Calculated properties

We ran r2SCAN, averaged at 300 K on LiMnSb [P4/nmm] and found that its direction-averaged hole mass is 0.83 mₑ.

When cubic CuAl5Se8 [F-43m, No. 216] is calculated with r2SCAN, averaged at 300 K, the direction-averaged hole mass is 1.13 mₑ.

We ran r2SCAN+rVV10, averaged at 300 K on orthorhombic MgS2 [Pnnm, No. 58] and found that its direction-averaged hole mass is 1.01 mₑ.

When triclinic HgPSe2S [P-1, No. 2] is calculated with r2SCAN+rVV10, averaged at 300 K, the direction-averaged hole mass is 0.81 mₑ.

When kesterite-type Ag2ZnGeSe4 is calculated with r2SCAN+rVV10, averaged at 300 K, the direction-averaged hole mass is 0.55 mₑ.

We ran r2SCAN+rVV10, averaged at 300 K on rhombohedral AgCdTeI [R3m, No. 160] and found that its direction-averaged hole mass is 0.66 mₑ.

When monoclinic Zn2P2S6 (zinc phosphorus trisulfide) [C2/m, No. 12] is calculated with r2SCAN, averaged at 300 K, the direction-averaged hole mass is 0.80 mₑ.

When trigonal Ga2GeS4 [P-3m1, No. 164] is calculated with r2SCAN+rVV10, averaged at 300 K, the direction-averaged hole mass is 1.37 mₑ.